Computed values

| Formula | Space group | System | Functional | Electronic DOS in a window of about ±0.2 eV centered on the Fermi energy [states/eV per atom] | Mean Fermi velocity ⟨v_F⟩ [10⁵ m/s] |
|---|---|---|---|---|---|
| orthorhombic MoWTaTi | Pmmm | - | HSE06 | 1.029 | 5.542 |
| cubic AlAu | Pm-3m | lattice fixed to that of PdAl | PBEsol | 0.278 | 10.98 |